Simulation summary

Formula; System; Method; Harmonic wavenumber for a supercell of 64 lattice sites with single-k-point sampling [cm^-1]
diamond cubic silicon; nitrogen interstitial next to the nitrogen interstitial, charge 0, C2h symmetry, local vibrational mode: the 2nd highest of 8, shared by the defect's N and N; PBEsol at r2SCAN's lattice; 957